Simulation summary

| formula | space group | method | remark | formation energy [eV/atom] |
|---|---|---|---|---|
| monoclinic PbBeMgGeAs4 | C2, #5 | rev-vdW-DF2 | doubtful: it includes the strain energy of another functional's geometry | -0.10 |
| BaCrPO6 | P312 | r2SCAN | - | -2.37 |
| orthorhombic ZnCu2La2 | Immm, #71 | PBEsol | - | -0.20 |
| ZrIrAs | P-43m | r2SCAN | - | -0.63 |